{"formula": "Sr4Cd4SiGe3", "sg": "I4mm", "xc": "DFT-PBEsol", "elastic stiffness c33 [GPa]": 79.67, "elastic stiffness c44 [GPa]": 29.28, "Poisson's ratio (Hill)": 0.239, "longitudinal wave velocity of the polycrystalline aggregate [km s⁻¹]": 3.891, "polycrystalline shear wave velocity [km s⁻¹]": 2.277, "Debye temperature ΘD from the average sound velocity [K]": 256.1}